Computed values

Calculations on monoclinic CuO (#15) (double counting: following, kelvin: 600) with r2SCAN+DMFT at 600 K, paramagnetic yield a maximum single-axis long-lived local moment of the paramagnetic phase from DMFT of 0.82 Bohr magnetons and a largest DMFT instantaneous on-site magnetic moment (z component) of 0.93 Bohr magnetons.
Calculations on Cd3MnO4 (I4/mmm) (double counting: following, kelvin: 600) with r2SCAN+DMFT at 600 K, paramagnetic yield a maximum single-axis long-lived local moment of the paramagnetic phase from DMFT of 4.90 Bohr magnetons and a largest DMFT instantaneous on-site magnetic moment (z component) of 4.87 Bohr magnetons.
Calculations on triclinic Ge2 Ni1 O7 Si1 (#1) (double counting: following, kelvin: 600) with r2SCAN+DMFT at 600 K, paramagnetic yield a maximum single-axis long-lived local moment of the paramagnetic phase from DMFT of 1.89 Bohr magnetons and a largest DMFT instantaneous on-site magnetic moment (z component) of 1.92 Bohr magnetons.
With r2SCAN+DMFT at 600 K, paramagnetic, we obtain for cubic O3 Sr1 Tc1 (#221) (double counting: following, kelvin: 600) a maximum single-axis long-lived local moment of the paramagnetic phase from DMFT of 2.44 Bohr magnetons and a largest DMFT instantaneous on-site magnetic moment (z component) of 2.70 Bohr magnetons.
With r2SCAN+DMFT at 600 K, paramagnetic, we obtain for orthorhombic Cu1 O2 Pd1 (#47) (double counting: following, kelvin: 600) a maximum single-axis long-lived local moment of the paramagnetic phase from DMFT of 0.83 Bohr magnetons.
With r2SCAN+DMFT at 600 K, paramagnetic, we obtain for tetragonal Cu1 Hg3 O4 (#81) (double counting: following, kelvin: 600) a maximum single-axis long-lived local moment of the paramagnetic phase from DMFT of 0.83 Bohr magnetons and a largest DMFT instantaneous on-site magnetic moment (z component) of 0.93 Bohr magnetons.